Computed values

Crystal & Case & Method & Remark & Result \\
\hline
low-k organosilicate glass (SiCOH) with a 1:3 CH3:Si ratio (Si30C10O55H30 supercell) & one NO molecule, in the limiting constriction of one cell, whose centre lies 1.66 Å from the nearest atom of the undistorted network, shortest contact 2.18 Å for N···H & r2SCAN+rVV10 & not checked against measurements; the glass is a bond-switching model; the search can miss sites where the gas takes an electron or reacts; the barrier is only a lower bound for its path; the top is approximate, as no saddle converged & permeation energy barrier ΔE_perm (top of the easiest pathway through the glass, with the free gas as zero) 0.25 eV; ETS − E_min for diffusion (TS: highest point of the easiest path through the glass, min: lowest-energy site) 0.56 eV; zero-point energy correction to the permeation barrier 0.04 eV \\
amorphous In-Zn-O with In:Zn = 1:1 & Zn atom (bonded to 4 O at 1.94 to 2.05 Å), melt-quench model no. 2, without defects & r2SCAN meta-GGA & such values missed their lab check; a learned potential made the glass; the sign means little, as η is near 1 & C_Q(⁶⁷Zn) -15.9 MHz; ηQ 0.93 \\